DFT results

Formula, Case, Method, Result
transition state of the gas-phase ligand exchange Ni(EtCp)2 + AlCl3 → Ni(EtCp)Cl + Al(EtCp)Cl2, "triplet channel, reaction step 1 of 2", ωB97X-D3(BJ), modulus of the imaginary frequency ω‡ 62 cm^-1; Hirshfeld group charge Q of the atoms originating from the first reactant 0.33 e; excess of spin-up over spin-down electrons on the first reactant's atoms 1.97
the transition state of the gas-phase oxidative addition PtCl2(CO) + SiHCl3 → PtH(SiCl3)Cl2(CO), singlet path, ωB97X-D3(BJ), modulus of the imaginary frequency ω‡ 135 cm^-1; platinum–chlorine interatomic distance for the additional bond joining the reactants 2.75 Å; Mayer bond order (MBO) of the additional Pt–Cl bond linking the reactants 0.18; Hirshfeld group charge Q of the atoms originating from the first reactant -0.14 e
gas-phase silyl-transfer TS leading from the reactants PtCl2(CO)2 and Si2Cl6 to the products Pt(SiCl3)Cl(CO)2 and SiCl4, reaction path with spin multiplicity 1, ωB97X-D3(BJ), modulus of the imaginary frequency ω‡ 172 cm^-1; Hirshfeld group charge Q of the atoms originating from the first reactant 0.38 e
transition state of the gas-phase ligand exchange Pt(acac)2 + AlI3 → Pt(acac)I + Al(acac)I2, singlet path; acac: acetylacetonate, ωB97X-D3(BJ), modulus of the imaginary frequency ω‡ 154 cm^-1; oxygen–aluminum interatomic distance for the additional bond joining the reactants 1.92 Å; Mayer bond order (MBO) of the additional O–Al bond linking the reactants 0.53; Hirshfeld group charge Q of the atoms originating from the first reactant 0.49 e
transition state of the gas-phase oxidative addition MoHCp(CO)2 + SiH2Cl2 → MoH(SiH2Cl)CpCl(CO)2, reaction path with spin multiplicity 1, ωB97X-D3(BJ), modulus of the imaginary frequency ω‡ 47 cm^-1; hydrogen–silicon interatomic distance for the additional bond joining the reactants 1.75 Å; Mayer bond order (MBO) of the additional H–Si bond linking the reactants 0.36; Hirshfeld group charge Q of the atoms originating from the first reactant 0.09 e
transition state of the gas-phase abstraction Sc(Me-amd)3 + H → Sc(CH3NC(CH2)NCH3)(Me-amd)2 + H2, "doublet path; Me-amd: N,N'-dimethylacetamidinate", ωB97X-D3(BJ), modulus of the imaginary frequency ω‡ 1469 cm^-1; Hirshfeld group charge Q of the atoms originating from the first reactant 0.01 e; excess of spin-up over spin-down electrons on the first reactant's atoms 0.57
transition state of the gas-phase protolysis Pt(CH3)(cod)(OH) + H2O → Pt(cod)(OH)2 + CH4, "singlet path; cod: 1,5-cyclooctadiene", ωB97X-D3(BJ), modulus of the imaginary frequency ω‡ 1436 cm^-1; Hirshfeld group charge Q of the atoms originating from the first reactant 0.18 e
TS of the protolysis RuF5(g) + HCl(g) → RuClF4(g) + HF(g), quartet path, ωB97X-D3(BJ), modulus of the imaginary frequency ω‡ 771 cm^-1; Hirshfeld group charge Q of the atoms originating from the first reactant -0.12 e; excess of spin-up over spin-down electrons on the first reactant's atoms 2.98